First-principles data

amorphous InZnO_x (In/Zn = 1/5), O atom (bonded to 4 Zn; 3.44 Å from the defect) at an O vacancy (charge 0; the missing O was bonded to 1 In and 3 Zn; nearest metals In at 2.1 Å, Zn at 2.2 Å, Zn at 2.5 Å, Zn at 2.7 Å and Zn at 3.1 Å)
functional: r²SCAN
remark: such values missed their lab check; a learned potential made the glass; it may ionize in a larger cell
¹⁷O NMR quadrupolar coupling parameter C_Q: 1.50 MHz
EFG tensor asymmetry: 0.63

reactant complex of the gas-phase ligand exchange Ru(CH3)Cp(CO)2 + Zn(C2H5)2 → Ru(C2H5)Cp(CO)2 + Zn(C2H5)(CH3), 2S+1 = 1
functional: PBE0-D3(BJ)//ωB97X-D3(BJ)
remark: not checked against measurements
H_rel (298 K, separated reactants as zero): -15.9 kJ/mol

wurtzite ZnO (P63mc), Fe interstitial, charge state +2, 4 unpaired electrons, free-carrier scattering neglected, defect concentration 1 × 10²⁰ cm⁻³
functional: HSE06 (partly with r2SCAN force constants) + T-matrix and Boltzmann transport
remark: the same calculation in r2SCAN missed its lab check on dopants that give free carriers; the defect's scattering is probably a little low; leaves out scattering by the defect's spin or reorientation
in-plane (⊥ c) lattice thermal conductivity at 300 K: 29.3 W/m·K
lattice thermal conductivity along the c axis at 300 K: 26.9 W/m·K

Al3Sc (Pm-3m), randomly distributed substitutional Sb on Al sites, c = 12.0/100 per lattice site, or 16% relative to Al sites only
functional: r2SCAN on PBEsol geometries
density of states at the Fermi level: 0.40 states/(eV atom)

wurtzite AlN, Mg–Mg complex (Mg_Al–Mg_Al), charge -1, spin 1/2, about Cs symmetry, nucleus: N with 2 Al at 1.86 Å and 2 Mg at 2.07 to 2.14 Å, with the most spin
functional: r2SCAN on HSE06 geometries
remark: in a test radical the isotropic part was over 25% off the all-electron value
isotropic hyperfine parameter A_iso of ¹⁴N: 33.6 MHz
nitrogen-14 anisotropic hyperfine parameter (A∥ − a)/2: 30.5 MHz

HfO2 in the orthorhombic Pbcn structure with 6.25% Tb on the cation sublattice and 1.56% charge-compensating vacancies on the O sublattice, fully relaxed Hf30Tb2O63 supercell, one special quasi-random structure
functional: r2SCAN+rVV10
ECN of Tb: 5.6
d_mean(Tb), bond length: 2.260 Å
ECN of Hf: 5.7
d_mean(Hf), bond length: 2.078 Å
ECN of O: 2.9
d_mean(O), bond length: 2.085 Å

Ag substituting for Cu at the Σ5 (310)[001] symmetric tilt grain boundary in θ-CuAl2, substituting for Cu 2.0 Å from the boundary plane, one solute atom per 0.91 nm²
functional: r²SCAN
remark: not checked against measurements
E_seg vs. substitutional solute in bulk CuAl2 (E_seg < 0: segregation favored): -0.06 eV

amorphous multicomponent oxide with In, Ga and Zn cations in a mole ratio of 1:3:6, H atom (of a hydroxyl; nearest O at 1.022 and 1.51 Å; its O has Ga at 1.87 Å (which has 5 O), Zn at 2.05 Å (4 O)) at interstitial H (charge +1; as a hydroxyl; nearest metals Ga at 2.4 Å, Ga at 2.5 Å, Zn at 2.6 Å, Zn at 2.7 Å and Ga at 2.9 Å)
functional: r²SCAN
remark: such values missed their lab check, which had only other elements; a learned potential made the glass
C_Q(²H): 0.147 MHz
EFG tensor asymmetry: 0.10